According to r2SCAN, Zr2Pd9Ag in P4/mmm has a Zr–Pd nearest-neighbor distance of 2.75 Å, a NN Pd–Pd separation of 2.80 Å and a Pd–Ag nearest-neighbor distance of 2.82 Å.

At the r2SCAN+U level, KCuCrF6 in Pnma shows a Cu–F nearest-neighbor distance of 1.87 Å, a Cr–F nearest-neighbor distance of 1.90 Å and a K–F nearest-neighbor distance of 2.81 Å.